Computed values

U3O8(OH)2 (space group P-1) / HSE06 / electronic permittivity 3.57 / refractive index 1.89 / birefringence 0.138 / reflectance below the gap 0.095 / electronic polarisability 23.8 Å³ per formula unit
Ca2Mg2CuP3 (space group P63/mmc) / r2SCAN / electronic permittivity 8.52 / ionic permittivity 6.74 / refractive index 2.92 / birefringence 0.131 / reflectance below the gap 0.240 / electronic polarisability 27.6 Å³ per formula unit
Sr3HoRhO6 (space group R-3c) / r2SCAN / electronic permittivity 4.43 / ionic permittivity 8.76 / refractive index 2.10 / birefringence 0.189 / reflectance below the gap 0.126 / electronic polarisability 19.8 Å³ per formula unit
In3GaO6 (space group Cmc21) / HSE06 / electronic permittivity 4.12 / refractive index 2.03 / birefringence 0.041 / reflectance below the gap 0.116 / electronic polarisability 14.8 Å³ per formula unit
K2Mn3(SO4)3(OH)2·2H2O (space group Cmc21) / r2SCAN+U and HSE06 (remark: has imaginary modes) / electronic permittivity 2.47 / refractive index 1.57 / birefringence 0.013 / reflectance below the gap 0.049 / electronic polarisability 27.2 Å³ per formula unit / highest polar longitudinal frequency 3761 cm-1
K6HgSe4 (space group P63mc) / r2SCAN and r2SCAN+rVV10 / electronic permittivity 3.86 / ionic permittivity 3.63 / refractive index 1.96 / birefringence 0.032 / reflectance below the gap 0.106 / electronic polarisability 42.1 Å³ per formula unit
magnesium metagermanate (space group P21/m) / r2SCAN and r2SCAN+rVV10 / electronic permittivity 2.96 / ionic permittivity 3.77 / refractive index 1.72 / birefringence 0.086 / reflectance below the gap 0.070 / electronic polarisability 5.59 Å³ per formula unit; vs lab value: MgGeO3 (phase not stated): refractive index 1.755 (at 589 nm, middle principal value)
LiCaP3O9 (space group P-1) / HSE06 / electronic permittivity 2.50 / refractive index 1.58 / birefringence 0.027 / reflectance below the gap 0.051 / electronic polarisability 13.2 Å³ per formula unit
Ca3GeO4Cl2 (space group Pnma) / r2SCAN / electronic permittivity 3.04 / refractive index 1.74 / birefringence 0.009 / reflectance below the gap 0.073 / electronic polarisability 16.6 Å³ per formula unit / highest polar longitudinal frequency 786 cm-1
Ba8FeNb6O24 (space group C2/m) / r2SCAN+U and HSE06 (remark: has imaginary modes) / electronic permittivity 4.50 / refractive index 2.12 / birefringence 0.088 / reflectance below the gap 0.129 / electronic polarisability 71.1 Å³ per formula unit / highest polar longitudinal frequency 855 cm-1
Ca(AsF6)F (space group P-1) / HSE06 / electronic permittivity 2.05 / refractive index 1.43 / birefringence 0.015 / reflectance below the gap 0.032 / electronic polarisability 7.00 Å³ per formula unit
In2SnO5 (space group Cmcm) / r2SCAN / electronic permittivity 3.89 / ionic permittivity 6.44 / refractive index 1.97 / birefringence 0.054 / reflectance below the gap 0.107 / electronic polarisability 13.3 Å³ per formula unit